Calculated properties

According to GAM, a (100)-oriented film of WCo2Ni (about 9 Å thick ({110} on the underlying tetragonal axes), with Ir for the outermost Co) has a theoretical band gap of 0.00 eV.
According to BEEF-vdW, the (111) surface of Ti6Al2C (space group Fm-3m) (18.9 Å film) has a theoretical band gap of 0.00 eV.
At the DFT (LDA) level, a Sc3Zr(11-20) slab (space group No. 187) (9.8 Å film) shows a theoretical band gap of 0.00 eV.
According to OFR2, IrGa4Al (space group I4/mcm) has a theoretical band gap of 0.00 eV.
According to HISS+SOC, a PtAl4Ge(101) slab (space group No. 123) (6.9 Å film) has a theoretical band gap of 0.00 eV.
At the HSE12 level, the (001) surface of V2Pt (space group I4/mmm) (11.8 Å film) shows a theoretical band gap of 0.00 eV.
At the DSH level, Rb2TeSe2 (space group No. 36) shows a theoretical band gap of 1.78 eV.
According to hybrid DFT (HSE06), a Zr3RuFe2(101) slab (space group No. 123) (6.0 Å film) has a theoretical band gap of 0.00 eV.
At the DFT (r2SCAN) level, a Zr5In(100) slab (space group No. 65) (4.4 Å film) shows a theoretical band gap of 0.00 eV.
At the hybrid DFT (HSE06) level, MnP-type VS shows a theoretical band gap of 0.00 eV.
At the HSE12s level, an isolated sheet of Sb3Se4 (space group No. 166) (2 layers) shows a theoretical band gap of 0.00 eV.
According to HISS+SOC, a (010) film of ScAlO3 (about 8 Å thick (on the ordered crystal's own axes), with Y for the outermost Sc) has a theoretical band gap of 5.14 eV.
At the hybrid DFT (HSE06) level, the (110) surface of CaLaAuZn (space group F-43m) (10.3 Å film) shows a theoretical band gap of 0.00 eV.
When bulk CuTa2O6 (phase not stated) is measured, the band gap is 2.4 eV. At the hybrid DFT (HSE06) level, the (100) surface of CuTa2O6 (space group P-1) (7.3 Å film) (remark: not the ground state) shows a theoretical band gap of 3.31 eV.
At the hybrid DFT (HSE06) level, the (100) surface of Sr5N2Se2 (space group C2/m) (11.5 Å film) shows a theoretical band gap of 1.62 eV.
At the DFT (r2SCAN) level, a KMnCl3(100) slab (space group No. 127) (6.9 Å film) (remark: not the ground state) shows a theoretical band gap of 2.62 eV.
According to hybrid DFT (HSE06), BaAu6Ge (space group No. 166) has a theoretical band gap of 0.00 eV.
At the hybrid DFT (HSE06) level, Ba2ZnBi2 (space group No. 72) shows a theoretical band gap of 0.58 eV.
According to r²SCAN+SOC, a La5PtZn4(110) slab (space group No. 123) (10.4 Å film) has a theoretical band gap of 0.00 eV.
At the DFT-PBEsol level, Mg3Ge2 (space group No. 96) shows a theoretical band gap of 0.00 eV.
At the hybrid DFT (HSE06) level, VIrGa (space group No. 189) shows a theoretical band gap of 0.00 eV.
According to TM, a Cs2PtF6(11-20) slab (space group No. 164) (9.3 Å film) has a theoretical band gap of 2.47 eV.
At the DFT-PBEsol level, a (110)-oriented film of Cu8Sb (about 11 Å thick, with Au for the outermost Cu) shows a theoretical band gap of 0.00 eV.
At the HSE12s level, a NiSb2(001) slab (space group No. 205) (12.4 Å film) shows a theoretical band gap of 0.00 eV.